Q: What does MVS give for a neutral Hf monovacancy in Hf2RuSi2 in P4/mbm (30-atom supercell)?
A: The density of states within about 0.4 eV of the Fermi energy is 0.388 states/eV per atom.

Task: estimate the PBEsol result for CrSn2 in Fddd (remark: not the ground state).
Answer: density of states within about 0.4 eV of the Fermi energy 0.868 states/eV per atom, spin polarisation near the Fermi level 30.31 % and maximum local spin moment 2.694 μ_B

Task: estimate the r2SCAN result for TiPtAg in P2/m.
Answer: density of states within about 0.4 eV of the Fermi energy 0.781 states/eV per atom, spin polarisation near the Fermi level 33.74 % and maximum local spin moment 0.825 μ_B

Task: estimate the PBEsol result for CuCoSi in P-62m.
Answer: density of states within about 0.4 eV of the Fermi energy 0.429 states/eV per atom

Task: estimate the BEEF-vdW result for Sn substituting for Mn in MnCo2Ge in Fm-3m (1 in 8).
Answer: density of states within about 0.4 eV of the Fermi energy 0.363 states/eV per atom, spin polarisation near the Fermi level 66.10 %, net magnetic moment of the simulation cell (spin only) 37 μ_B and maximum local spin moment 3.124 μ_B

Task: estimate the PBEsol result for an Al substitutional on Mg in Ba2MgAg2 in P4/mbm (1 out of 6).
Answer: density of states within about 0.4 eV of the Fermi energy 0.699 states/eV per atom

Q: What does mBEEF give for Hf2C in P-3m1?
A: The density of states within about 0.4 eV of the Fermi energy is 0.653 states/eV per atom.

Task: estimate the HISS result for a B substitutional on C (site 1 of 2) in TaNb2CN2 in P3m1 (1 out of 8).
Answer: density of states within about 0.4 eV of the Fermi energy 0.231 states/eV per atom

Q: What does LDA give for the neutral Te self-interstitial in Y8Te in P-62m (27-atom supercell)?
A: The density of states within about 0.4 eV of the Fermi energy is 1.236 states/eV per atom.

Q: What does HSEsol give for Ru6ZnSi5 in C2/m?
A: The density of states within about 0.4 eV of the Fermi energy is 0.178 states/eV per atom.

Task: estimate the TM result for Ca3Ni7SiGe in R3m.
Answer: density of states within about 0.4 eV of the Fermi energy 0.584 states/eV per atom

Task: estimate the PBEsol result for SrAg2GaSn in Imm2.
Answer: density of states within about 0.4 eV of the Fermi energy 0.433 states/eV per atom

Q: What does r2SCAN give for a neutral Ni vacancy (8-fold site) in SrY2Ni4Ga2 in C2/m (27-atom cell)?
A: The density of states within about 0.4 eV of the Fermi energy is 0.657 states/eV per atom.

Q: What does PBEsol give for a Pb substitutional on Cr (site 2 of 2) in Cr4GeSe8 in R-3m (1 out of 8)?
A: The density of states within about 0.4 eV of the Fermi energy is 0.534 states/eV per atom, the spin polarisation near the Fermi level is 65.58 %, the net magnetic moment of the simulation cell (spin only) is 17.87 μ_B and the maximum local spin moment is 2.876 μ_B.

Task: estimate the r2SCAN result for a Fe substitutional on Co in ScCoIn5 in P4/mmm (1 out of 4) (remark: doubtful).
Answer: density of states within about 0.4 eV of the Fermi energy 0.424 states/eV per atom, spin polarisation near the Fermi level -2.42 %, net magnetic moment of the simulation cell (spin only) 1.216 μ_B and maximum local spin moment 2.396 μ_B

Q: What does PBEsol give for an Ag substitutional on Ni (next to 3 Al, 1 Cu, 3 Ni and 4 Ti) in Ti2Ni3CuAl2 in P3m1 (1 out of 12)?
A: The density of states within about 0.4 eV of the Fermi energy is 0.595 states/eV per atom.

Task: estimate the PBEsol result for Zn substituting for Sn in Fe3Sn in P63/mmc (1 in 6).
Answer: density of states within about 0.4 eV of the Fermi energy 0.727 states/eV per atom, spin polarisation near the Fermi level -23.21 %, net magnetic moment of the simulation cell (spin only) 39.1 μ_B and maximum local spin moment 2.258 μ_B

Task: estimate the r2SCAN result for a Ni substitutional on Cu in BaCuSn in P-6m2 (1 out of 8).
Answer: density of states within about 0.4 eV of the Fermi energy 0.734 states/eV per atom

Q: What does PBEsol give for a neutral Cr monovacancy in CrCoB in Fmmm (36-atom supercell)?
A: The density of states within about 0.4 eV of the Fermi energy is 0.980 states/eV per atom, the spin polarisation near the Fermi level is 0.26 %, the net magnetic moment of the simulation cell (spin only) is 8.779 μ_B and the maximum local spin moment is 0.696 μ_B.

Q: What does rVV10 give for a Nb substitutional on Hf in hafnium triselenide in P21/m (1 out of 8)?
A: The density of states within about 0.4 eV of the Fermi energy is 0.191 states/eV per atom.

Q: What does r2SCAN give for neutral antisite Al on the Cu sublattice in Cu2Al5 in R-3m (49-atom supercell)?
A: The density of states within about 0.4 eV of the Fermi energy is 0.331 states/eV per atom.

Task: estimate the HISS result for a Ti substitutional on Nb in Sc2NbZn in P4/mmm (1 out of 8) (remark: doubtful: the average over energy may be far from the value at the Fermi level itself, and can even change the other way).
Answer: density of states within about 0.4 eV of the Fermi energy 0.572 states/eV per atom

Q: What does r2SCAN give for a Br substitutional on S (4-fold site) in BaCo2S3 in Cmcm (1 out of 12)?
A: The density of states within about 0.4 eV of the Fermi energy is 0.455 states/eV per atom, the spin polarisation near the Fermi level is -11.58 %, the net magnetic moment of the simulation cell (spin only) is 18.81 μ_B and the maximum local spin moment is 2.116 μ_B.

Task: estimate the r2SCAN result for a neutral P monovacancy in SrMoNiP2 in I-4m2 (25-atom supercell).
Answer: density of states within about 0.4 eV of the Fermi energy 0.571 states/eV per atom